DFT results

* Rh2Sn [Pnma], aluminum-on-tin substitution (AlSn), 1 in 8: r2SCAN density of states within about 0.4 eV of the Fermi level 0.668 states/eV per atom
* YTi2Ga4 [I4/mmm], silicon-on-gallium substitution (SiGa), 25% Si: PBE density of states within about 0.4 eV of the Fermi level 0.696 states/eV per atom
* HfZrSe2Te2 [P3m1]: r2SCAN+D3(BJ)-ATM density of states within about 0.4 eV of the Fermi level 0.128 states/eV per atom
* mitrofanovite Pt3Te4, bromine-on-tellurium substitution (BrTe) (site 2 of 2), 1 in 16: LDA density of states within about 0.4 eV of the Fermi level 0.378 states/eV per atom
* ScVSi2S2 [P4mm], Cr substituting for V, 1 in 4: PW91 density of states within about 0.4 eV of the Fermi level 0.438 states/eV per atom, spin polarisation near the Fermi level 29.89 %, net spin moment of the cell 3.304 μB, largest spin moment on one atom 2.143 μB
* ordered Hf0.5Ti0.5GeSi [F222], neutral silicon-site vacancy (VSi), 36-atom cell: r2SCAN density of states within about 0.4 eV of the Fermi level 0.408 states/eV per atom
* NaPd3O4 [Pm-3n], neutral palladium on the sodium site (PdNa), 32-atom cell: r2SCAN (remark: doubtful) density of states within about 0.4 eV of the Fermi level 0.501 states/eV per atom
* In [P63/mmc]: PBE density of states within about 0.4 eV of the Fermi level 0.498 states/eV per atom